alpha-hafnium, (10-10) face, 16.6 Å thick film by GGA-PBE -> calculated band-gap energy 0.0 eV; vs experiment: bulk Hf (hcp, P63/mmc): band gap 0 eV (a metal, no gap)
Al1 Ga1 N2 in P-4m2, (100) face, 11.0 Å thick film by r²SCAN+D3(BJ) -> calculated band-gap energy 2.5 eV